crystal & case & functional & remark & result \\
\hline
reaction H2* → 2 H* on Ni-terminated δ-Ni2Si(100) (axes b < a < c) precovered with 2.9 PF3 per nm² & periodic surface cell of 1.05 square nanometres & RPBE//rev-vdW-DF2 & not checked against measurements & ΔE$_{rxn}$ (species adsorbed separately) -0.10 eV \\
reaction Co(tmeda)Cl2* + BH2* → Co(tmeda)Cl* + BH2Cl* on Co(0001) & tmeda: tetramethylethylenediamine & optB88-vdW//rev-vdW-DF2 & the same calculation in rev-vdW-DF2 missed its lab check; a bond is so stretched that an adsorbate may be little more than its pieces; the barrier may be far too high, as the path may not begin at the reactant's lowest pose; the path's real top is probably higher; only an estimate, as no saddle converged; further bonds break past the saddle & E$_{TS}$ − E$_{IS}$, with the reactants adsorbed separately as the initial state 1.68 eV \\